DFT results

| Formula | Symmetry | System | Functional | Remark | Result | measured |
|---|---|---|---|---|---|---|
| 2H-Au | - | - | LDA | without LO-TO splitting | highest Γ-point phonon frequency 153 1/cm | - |
| monoclinic Cd4SSe3 | Cm | - | HSE06 | - | formation enthalpy -0.8 eV atom⁻¹ | - |
| monoclinic SnGeSi2O8 | P2/m | - | r2SCAN | - | effective mass of electrons 0.33 m0 | - |
| trigonal CsYHgF6 | P312 | +1% uniaxial strain along [0001] | r2SCAN | - | mean strain normal to the load axis -0.202 % | - |
| tetragonal Ni2PdZn3 | P4/mmm | - | rVV10 | - | average DOS within approximately ±0.2 eV of the Fermi level 0.448 states/eV per atom | - |
| FeSnF6 | R-3 | - | r2SCAN+rVV10 | - | formation enthalpy -2.6 eV atom⁻¹ | - |
| rutile HfO2 | - | -1% biaxial strain in the (001) plane | PET-OMat-S (machine-learned potential) | - | total energy per atom referenced to zero strain 2.920 meV/atom; mean in-plane stress (negative in compression) -3.720 GPa | - |
| monoclinic Na2In2Se3Te | C2 | - | AK13 | - | harmonic mean of the directional hole effective masses 1.073 m0 | - |
| cubic SrAg5 | F-43m | at 2 GPa | LDA | - | softest optical mode frequency at q = 0 (negative if unstable) 55.34 1/cm | - |
| orthorhombic Y2Ni4SnSi3 | Amm2 | - | PBEsol | - | formation enthalpy -0.8 eV atom⁻¹ | - |
| tetragonal Ba4GeP | P4/mmm | - | PBEsol+D3(BJ) | - | average DOS within approximately ±0.4 eV of the Fermi level 0.634 states/eV per atom | - |
| monoclinic AsSI | P2_1/m | - | r2SCAN+D3(BJ) | - | harmonic mean of the directional hole effective masses 0.659 m0 | - |
| rhombohedral Ta2V2C3 | R3m | - | r2SCAN+rVV10 | - | theoretical band-gap energy 0.0 eV | - |
| monoclinic Ag2InGaSe2Te2 | C2 | - | B3PW91 | - | theoretical band-gap energy 1.4 eV | - |
| rutile SnO2 | P4_2/mnm | -3% uniaxial strain along [110] | r2SCAN | - | total energy per atom referenced to zero strain 13.66 meV/atom; longitudinal stress in uniaxial tension (+) or compression (−) -11.81 GPa | - |
| alpha-V2O5 | - | +1% biaxial strain in the (001) plane, other dimensions held | r2SCAN | - | total (electronic + ionic) dielectric constant 18 | unstrained V2O5 (Pmmn): static permittivity 14 |
| rhombohedral Pb5Ge3Si2 | R3m | - | r2SCAN+rVV10 | doubtful: it includes the strain energy of another functional's geometry | formation enthalpy 0.3 eV atom⁻¹ | - |
| CrB-type NiB | - | +1.5% shear strain between [010] and [100] | MACE-MPA-0 (machine-learned potential) | - | softest optical mode frequency at q = 0 (negative if unstable) 195.6 1/cm | - |
| orthorhombic Sr4SSe3 | Pmmm | - | r2SCAN | - | density 4.279 g/cm^3; mean nearest-neighbor separation 3.088 angstrom; a 4.394 angstrom; lattice constant b 6.221 angstrom; unit-cell parameter c 8.795 angstrom; average of the 6 shortest interatomic distances from the Sr site 3.109 angstrom | - |
| orthorhombic Ca2CdSe3 | Immm | - | r2SCAN | - | effective mass of electrons 0.30 m0 | - |
| hexagonal Hf4InC2As | P-6m2 | - | rSCAN | - | theoretical band-gap energy 0.0 eV | - |
| tetragonal Mg2YAg3 | P4/mmm | - | PBEsol | - | (ρλ)_ab 9.930 10⁻¹⁶ Ω m²; bulk resistivity × MFP, c direction 11.93 10⁻¹⁶ Ω m²; Hill-averaged Poisson ratio 0.300; isotropic aggregate VP 4.163 km s⁻¹; aggregate shear-wave velocity VS 2.223 km s⁻¹; θD from elastic constants 275.0 K | - |
| orthorhombic BaO3 | Aea2 | at 7.5 GPa | PBE0+SOC | without LO-TO splitting | highest Γ-point phonon frequency 998 1/cm | - |
| tetragonal CdHg2Zn2Se5 | I-4m2 | -2% biaxial strain in the (001) plane | PET-OMat-S (machine-learned potential) | - | softest optical mode frequency at q = 0 (negative if unstable) 21.51 1/cm | - |